Simulation summary

Task: estimate the LDA result for Ge2SiN4 [P21/m] (remark: doubtful: it includes the strain energy of another functional's geometry).
Answer: formation energy -0.81 eV/atom

Q: What does PBE give for monoclinic PtNiO4 [P2/m] (remark: doubtful: it includes the strain energy of another functional's geometry)?
A: The formation energy is -0.55 eV/atom.

Q: What does LDA give for trigonal ZrSiC2 [P3m1] (remark: doubtful: it includes the strain energy of another functional's geometry)?
A: The formation energy is -0.01 eV/atom.

Task: estimate the PET-OMat-S (machine-learned potential) result for monoclinic Nb2CN [C2/m].
Answer: formation energy -0.75 eV/atom

Q: What does r2SCAN+D3(BJ) give for WAsI [Pm]?
A: The formation energy is 0.15 eV/atom.

Task: estimate the MACE-MPA-0 (machine-learned potential) result for rhombohedral Ti3CdZnO8 [R3m].
Answer: formation energy -2.56 eV/atom

Q: What does rSCAN give for ZrSn2GeO8 [Pm] (remark: doubtful: it includes the strain energy of another functional's geometry)?
A: The formation energy is -2.35 eV/atom.

Q: What does PBEsol give for tetragonal AlZnMn2 [P4/mmm]?
A: The formation energy is -0.07 eV/atom.